DFT (PBEsol) run on amorphous SiO2 with 4.1 OH/nm², band of the bend of OH bonded to Si (mixed with the Si-O stretch of OH bonded to Si; motion of the slab's own bonds; the higher in wavenumber of 2 such; one mode per cell) at the reacting site before the step O-H* + SiPh(OMe)3 → O-SiPh(OMe)2* + MeOH, cell area 1.5 nm² (remark: such values missed their lab check in r2SCAN+rVV10; one small patch, and a learned potential made the glass; less sure, as it couples to atoms that were held) finished: harmonic normal-mode frequency = 852 cm⁻¹